Task: estimate the HSE06 on r2SCAN+rVV10 geometries result for polar orthorhombic Pca2₁ HfO2 with Al on an Hf site paired with a vacant O site at the 180° domain wall on (010) (DW with no tetragonal-mode reversal or polar-layer shift, charge state +1, complex at (0, 0, 0) and (-0.25, -0.25, -0.25) of the nonpolar parent, 3-coordinate O site, 53 Å² of DW per complex) (remark: not checked against measurements; the defect partly reverses its neighbours; uncorrected for its images' field, which can attract the wall).
Answer: size of its energy difference between the two domains 0.606 eV

Q: What does LDA on r2SCAN+rVV10 geometries give for polar orthorhombic Pca2₁ Hf0.5Zr0.5O2 with Y on an Hf site paired with a vacant O site at the 180° domain wall on (100) (reversal of the tetragonal pattern without a polar-layer shift, cations ordered on alternate planes normal to c, one defect of charge +1 per 51 Å² of wall, at (0, 0, 0) and (-0.25, -0.25, 0.25) of the nonpolar prototype cell, O site in 3-fold coordination) (remark: not checked against measurements; uncorrected for its images' field, which can attract the wall)?
A: The size of its energy difference between the two domains is 0.008 eV.